Calculated properties

Calculations on N substituting for O (site 1 of 2) in GeSiO4 (C2221) (1 in 16) with PBEsol yield a ΔE_sub of 5.01 eV.